Within r²SCAN, VBO4 in I-4 is found to have a calculated energy gap of 3.3 eV.